Calculated properties

| compound | symmetry | method | interband ε2 (3 eV) | interband ε2 (5 eV) |
|---|---|---|---|---|
| ScRu2B3 | Cmcm | r2SCAN | 24 | 10 |